compound; symmetry; functional; magnetic moment [μB/atom]
Co2Sc2Cs2O7; C2/m; PBE+U; 0.00